Computed values

CrN₅Ti₄ (R3̄m), O_N (site 3 of 3), 20% O substitution by PBEsol+SOC -> density of states within about 0.4 eV of the Fermi energy 0.473 states/eV per atom, total spin moment per cell 2.772 Bohr magnetons, highest spin moment of any atom 2.496 Bohr magnetons, maximum absolute local orbital moment 0.025 Bohr magnetons
Ni₃Si₄(010) surface (C2/m), 9.0 Å thick by DFT-PBEsol -> calculated band gap Eg 0.00 eV
TiS2 (I4/m), neutral S-on-Ti antisite, 36-atom cell, Ti-rich by DFT-r2SCAN -> formation enthalpy 8.14 eV
AuCs₃Ge₄(100) surface (Pmmn), 10.7 Å thick by DFT-HSE06 -> average nearest-neighbor distance ⟨dNN⟩ 2.912 Å, extent of the slab's atomic coordinates along the surface normal 9.990 Å, minimum distance between any two atoms 2.539 Å
Sc2Pd2Pb (P4/mbm) by SevenNet-0 (machine-learned potential) -> cell volume per atom 20.1 Å³ per atom
Mo₃Nb₂(112̄0) surface (R3̄m), 9.0 Å thick by MACE-MPA-0 (machine-learned potential) -> specific surface energy 2.62 J m-2
ordered Sn₀.₂₅Si₀.₇₅ (Pm), Bi_Sn (site 3 of 3), sublattice concentration 1/6 by PET-MAD-S 1.6 (machine-learned potential) -> substitution energy 0.66 eV
BaCaSn (Pnma), (001) surface, 14.3 Å film by PBEsol+D3(BJ) -> calculated Eg (direct) 0.537 eV
TiTaAl, (10-10) film, about 8 Å thick, with Ga for the outermost Al by mBEEF -> workfunction 4.07 eV
Cs₂Rb₂SeTe (Imma) by DFT-HSE06 (remark: doubtful: it includes the strain energy of another functional's geometry) -> alloy formation enthalpy from the P4/nmm parent compounds CsRbTe and CsRbSe 6.238 meV atom⁻¹
ordered GaP₀.₇₅Sb₀.₂₅ (P1), As_Sb, sublattice concentration 1/4 by DFT-HSE06 -> calculated largest Eg near the Fermi energy 1.338 eV, calculated energy gap between occupied and unoccupied states 1.338 eV
Au₂TiZn₂ (Cmcm) by PET-OMAD-S (machine-learned potential) -> cell volume per atom 15.5 Å³ per atom